DFT results

rhombohedral InGa6As7 (R3), carbon replacing arsenic (site 2 of 3), 1/14 substitution by HSE (remark: doubtful: it includes the strain energy of another functional's geometry) → substitution energy 3.17 eV
orthorhombic In2Al3P3As2 (Imm2), tin replacing aluminum (site 2 of 3), 1/15 substitution by MACE-MPA-0 (machine-learned potential) → substitution energy 1.33 eV
triclinic Sc2Te3 (P-1), hafnium replacing scandium (site 2 of 5), 1/16 substitution by PET-OMAD-S (machine-learned potential) → substitution energy 0.94 eV
tetragonal Ca2Pt3CuGa4 (P-4m2), scandium replacing calcium, 1/8 substitution by r2SCAN+SOC (remark: doubtful: it includes the strain energy of another functional's geometry) → substitution energy 0.27 eV
α-Sn, substitutional beryllium, 1/32 substitution by SG4 (remark: doubtful: it includes the strain energy of another functional's geometry) → substitution energy 0.95 eV
La2PtAl3 (R-3m), Zn substituting for Al, 1 in 12 by HSE → substitution energy 0.41 eV
monoclinic Be5Zn5S8Te2 (Cm), gold replacing zinc (site 3 of 5), 1/10 substitution by PET-OMat-S (machine-learned potential) → substitution energy 1.92 eV
triclinic Au2Cu13 (P-1), lithium replacing gold, 1/4 substitution by GGA-PBEsol → substitution energy -0.20 eV
triclinic Mg2In4Ga (P1), zinc replacing indium (site 8 of 8), 1/16 substitution by MACE-MPA-0 (machine-learned potential) → substitution energy 0.16 eV
orthorhombic K2SiAs2 (Ibam), sulfur replacing arsenic, 1/12 substitution by PBEsol+D3(BJ) (remark: doubtful: it includes the strain energy of another functional's geometry) → substitution energy -0.61 eV
hexagonal PtAg3 (P-6m2), palladium replacing platinum, 1/9 substitution by GGA-PBEsol → substitution energy -0.01 eV
Pb2SeTe (Pmmn), I substituting for Te, 1 in 8 by r2SCAN+rVV10 → substitution energy -0.02 eV